Calculated properties

With HSE, we obtain for an interfacial As-vacancy–H complex in the coherently strained In0.5Ga0.5As/InP(001) heterostructure (In0.5Ga0.5As side of interface 1, d = 0.8 Å) (remark: one site in one model; its depth differs with its charge; not checked against measurements) an Eb,H (positive if bound) w.r.t. interstitial H 8.9 Å into In0.5Ga0.5As at EF = EV(In0.5Ga0.5As) of 0.78 eV.